Calculated properties

Within r²SCAN, Sn$_{2}$Pt$_{9}$Sb [P4/mmm, #123] is found to have an average Pt Bader charge of -0.39 e, an average Sn Bader charge of 1.24 e and an average Sb Bader charge of 1.06 e.
ordered Zr$_{0.5}$Ti$_{0.5}$As [P$\bar{6}$m2, #187] was studied in r²SCAN, where its average Zr Bader charge equals 1.64 e, its average Ti Bader charge equals 1.45 e and its average As Bader charge equals -1.54 e.
LaYNi2Ge2 [P-3m1] was studied in r²SCAN, where its average La Bader charge equals 1.51 e, its average Y Bader charge equals 1.75 e, its average Ni Bader charge equals -0.66 e and its average Ge Bader charge equals -0.97 e.
ZnPdEu$_{2}$ [Pmc2$_{1}$, #26] was studied in r²SCAN, where its average Eu Bader charge equals 1.12 e, its average Pd Bader charge equals -1.48 e and its average Zn Bader charge equals -0.77 e.
Within r²SCAN, Pd15ZnBi4 [P4/mmm] is found to have an average Pd Bader charge of -0.22 e, an average Zn Bader charge of 0.53 e and an average Bi Bader charge of 0.69 e.
Within r²SCAN, Nd$_{2}$V$_{2}$O$_{4}$(SeO$_{3}$)$_{4}$·H$_{2}$O [C2/c, #15] is found to have an average Nd Bader charge of 2.34 e, an average V Bader charge of 2.28 e, an average H Bader charge of 0.62 e, an average Se Bader charge of 2.12 e and an average O Bader charge of -1.12 e.
neptunocene (C$_{16}$H$_{16}$Np) was studied in r2SCAN+rVV10, where its average Np Bader charge equals 1.93 e, its average C Bader charge equals -0.17 e and its average H Bader charge equals 0.05 e.
Within r²SCAN, La2Pt6Si [P-3m1] is found to have an average La Bader charge of 1.67 e, an average Pt Bader charge of -0.77 e and an average Si Bader charge of 1.31 e.
ordered Rb$_{0.5}$K$_{0.375}$Li$_{0.125}$Br [R$\bar{3}$m, #166] was studied in r2SCAN+rVV10, where its average Rb Bader charge equals 0.83 e, its average K Bader charge equals 0.83 e, its average Li Bader charge equals 0.94 e and its average Br Bader charge equals -0.84 e.
Within r2SCAN+rVV10, ordered Ca$_{3}$BiAs$_{0.5}$P$_{0.5}$ [P2$_{1}$/c, #14] is found to have an average Ca Bader charge of 1.41 e, an average Bi Bader charge of -2.07 e, an average As Bader charge of -2.14 e and an average P Bader charge of -2.17 e.
Within r²SCAN, lanthanum diphosphide [P2$_{1}$/c, #14] is found to have an average La Bader charge of 1.67 e and an average P Bader charge of -0.83 e.
Within r²SCAN, Cd$_{4}$Au$_{2}$Ag [R$\bar{3}$m, #166] is found to have an average Ag Bader charge of -0.07 e, an average Au Bader charge of -0.79 e and an average Cd Bader charge of 0.41 e.